Computed values

interstitial O near the interface of amorphous Al2O3 on amorphous SiO2, 5.5 Å into the amorphous SiO2 from interface 1, bonded to 2 Si at charge +1, bonded to 2 Si at charge -2 / HISS (remark: one site in one model; shallow levels aren't counted; includes a wider rearrangement of the stack; the defect moves or rebonds away from this site; its depth differs with its charge) / q(EF = E_VBM), a-Al₂O₃: 1 e / stable charge state with the Fermi level at the conduction band minimum of a-Al₂O₃: -2 e